{"compound": "Ir atom occupying an W site in amorphous W4N", "system": "averaged over sites", "method": "r²SCAN", "remark": "not checked against measurements; a learned potential made the glass", "E_sub (vs. bulk Ir and bulk W) [eV]": -0.43}